[HSE] tetragonal InZn7Ca2 in P-4m2, Ni substitutional on Zn (Ni(Zn)) (site 3 of 5), 14.3% Ni: density of states within about 0.4 eV of the Fermi level = 0.415 states/eV per atom
[LDA] perovskite AlTi3C, Mg substitutional on Al (Mg(Al)), 1 in 8: density of states within about 0.4 eV of the Fermi level = 0.668 states/eV per atom